Simulation summary

formula, symmetry, case, method, lowest optical phonon frequency at Γ (imaginary shown as negative) [1/cm]
BiSbSTe2, -, sheet, PBE, 41.51
Pt5Gd, No. 191, -, PET-OMat-S (machine-learned potential), 22.23
In2PSb, No. 115, -, LDA, 48.47
beta-tin(IV) nitride, -, -, PET-OMAD-S (machine-learned potential), -267.4
Ta2AgCuO6, No. 155, -, PBEsol, 53.49
AlInPAs, No. 160, "(0001) plane strained biaxially by -1.5%, remaining dimensions unchanged", PBEsol, 62.07
GeZrO4, P-4m2, -, vdW-DF-cx, -42.23
Hf3ZrO8, No. 8, -, SevenNet-l3i5 (machine-learned potential), 79.90